Simulation summary

1. WRu5Al4 [P4/mmm]: HSEsol calculated bandgap energy 0.00 eV